Computed values

r2SCAN+D3(BJ)-ATM+SOC run on perovskite Ti3AlC, titanium-site niobium, substituted fraction x = 1/24 finished: electronic DOS in a window of about ±0.4 eV centered on the Fermi energy = 0.648 states/eV per atom
HSE03 run on CaAuF4 (I4/mcm) (remark: doubtful: the average over energy may be far from the value at the Fermi level itself, and can even change the other way) finished: electronic DOS in a window of about ±0.4 eV centered on the Fermi energy = 0.425 states/eV per atom
r2SCAN run on Sn2Ge3Te5 (Cm), (010) surface, 8.5 Å film finished: valence band maximum below the vacuum level = 4.62 eV
r2SCAN+SOC run on Mg2Hf2Ti (I4/mmm), magnesium-site copper, substituted fraction x = 1/10 finished: electronic DOS in a window of about ±0.4 eV centered on the Fermi energy = 0.758 states/eV per atom
HSE06 run on TiMo2Si2C5 (P3m1), neutral C vacancy (site 2 of 5), 40-atom cell finished: electronic DOS in a window of about ±0.4 eV centered on the Fermi energy = 0.348 states/eV per atom
PBEsol run on cotunnite-type manganese difluoride(001) slab (Pnma), 6.9 Å thick film (remark: not the ground state) finished: largest local spin magnetic moment μ_spin = 4.309 μB
WC run on TiAgIn(001) slab (C2/m), 9.6 Å thick film (remark: doubtful: it includes the strain energy of another functional's geometry) finished: specific surface energy = 1.22 J m-2
r2SCAN+SOC run on Zr2In9 (P-3m1) finished: electronic DOS in a window of about ±0.4 eV centered on the Fermi energy = 0.413 states/eV per atom
r2SCAN run on Ga3AlAs3Sb(11-20) slab (R3m), 8.2 Å thick film finished: E_vac − E_CBM = 3.98 eV
HSE06 run on In3Ga4As7 (R3), neutral arsenic-site vacancy (site 1 of 3), supercell size: 28 atoms, reference: pure elements (remark: doubtful: it includes the strain energy of another functional's geometry) finished: formation enthalpy = 3.22 eV
HSE06 run on SrIrIn2Ga2 (Pmma), neutral interstitial iridium, 24 atoms/cell finished: electronic DOS in a window of about ±0.4 eV centered on the Fermi energy = 0.136 states/eV per atom
LDA run on KInSbH (R3m), (11-20) surface, 13.6 Å film (remark: doubtful: it includes the strain energy of another functional's geometry) finished: specific surface energy = 0.43 J m-2
r2SCAN run on Zr2S3Te (C2/m), neutral S vacancy (site 1 of 3), 36-atom cell, from the pure elements (remark: doubtful: it includes the strain energy of another functional's geometry) finished: formation enthalpy = 3.68 eV
PBEsol run on CsCuS (Cmcm), neutral copper-site vacancy, 36 atoms/cell (remark: doubtful: the moment doesn't fit the electron count, so bands are partly filled on this k-mesh) finished: total spin moment per cell = 0.888 μB, largest local spin magnetic moment μ_spin = 0.078 μB
r2SCAN run on Cs2MoO2S2(001) slab (C2/c), 8.7 Å thick film finished: theoretical Eg (direct) = 2.869 eV
HSE06 run on Pt5NiGe3(010) slab (Amm2), 17.3 Å thick film (remark: doubtful: it includes the strain energy of another functional's geometry) finished: specific surface energy = 1.40 J m-2
r2SCAN run on TaMo2B2 (P4/mbm) finished: unit cell dimension a = 6.098 Å, c-axis length = 3.177 Å, mass density = 11.09 g/cm^3, average distance from each atom to its closest neighbor = 2.209 Å, shortest interatomic distance = 1.906 Å
r2SCAN run on Hf3C2Sb (P63/mmc) finished: unit cell dimension a = 3.366 Å, c-axis length = 19.15 Å
EAM (force field) run on Cu5Pt3Ni6 (Cm) finished: elastic Debye temperature θD = 322.1 K
r2SCAN run on TiCoNi6 (P4/mmm), nickel-site manganese (site 2 of 2), substituted fraction x = 1/24 finished: unit cell dimension a = 5.021 Å, c-axis length = 3.541 Å, ⟨d⟩ from the doped site to its 12 NNs = 2.535 Å, relative variation of the volume per atom = 0.909 %
r2SCAN+rVV10 run on Fe3Al2Si(10-10) slab (P63/mmc), 4.1 Å thick film finished: workfunction = 4.51 eV
HISS run on BaCaCuBiO5 (P4mm) finished: largest local spin magnetic moment μ_spin = 0.784 μB
PBEsol run on Nb4VGa3(101) slab (I4/mcm), 8.9 Å thick film finished: electronic DOS in a window of about ±0.2 eV centered on the Fermi energy = 0.955 states/eV per atom
evGW0@PBEsol run on InGa3P3As (Pm), neutral phosphorus-on-indium antisite, 32 atoms/cell finished: theoretical E_gap (HOMO-LUMO) = 0.726 eV
OFR2 run on NiRh2S4 (Fd-3m) finished: optical reflectivity at a wavelength of 589 nm = 47.87 %, refractive index at 589 nm = 3.938, extinction coefficient at 589 nm = 2.415, refractive index at 193 nm = 1.688, extinction coefficient at 193 nm = 1.620
rVV10 run on MgSn4ZnO6 (Cm), atomically thin sheet, 2 layers thick (remark: doubtful) finished: E_vac − E_CBM = 3.48 eV
r2SCAN+SOC run on Nb2VSi2 (P4/mbm) finished: formation energy per atom = -0.66 eV/atom
BEEF-vdW run on WPt14Pd (P4/mmm), neutral palladium-on-platinum antisite (site 3 of 5), 32 atoms/cell finished: electronic DOS in a window of about ±0.4 eV centered on the Fermi energy = 1.296 states/eV per atom
PBEsol run on Ca2AgZn2P3 (P63/mmc), neutral silver-site vacancy, supercell size: 48 atoms, reference: pure elements finished: formation enthalpy = 0.20 eV
HISS run on InZnVF6 (P312), (11-20) surface, 5.3 Å film finished: E_vac − E_CBM = 2.28 eV
r2SCAN+rVV10 run on FePt2Ni (C2/m) finished: magnetic moment per atom = 1.29 μ_B/atom
r2SCAN+rVV10 run on V3SnO8 (P1), vanadium-site antimony (site 3 of 3), substituted fraction x = 1/9 finished: total spin moment per cell = 9 μB, largest local spin magnetic moment μ_spin = 1.429 μB